Calculated properties

MoAl3O6 (Ia-3) by r²SCAN+U => bulk modulus B 195 GPa
Ti4Mo2Mn7 (R-3m) by r2SCAN => bulk modulus B 105 GPa
Zn2VO9P2 (I4cm) by r²SCAN+U => bulk modulus B 79 GPa
bismuth manganite (P6_3cm) by r²SCAN+rVV10 => bulk modulus B 138 GPa
Nb2AlO6 (P4_2/mnm) by PBEsol => bulk modulus B 240 GPa
VSnGa2O6 (R3) by r²SCAN+U => bulk modulus B 204 GPa
ZrTi3Cr2Mn6 (P3m1) by r2SCAN => bulk modulus B 60 GPa
AlB2-type YB2 (P6/mmm) by r2SCAN => bulk modulus B 167 GPa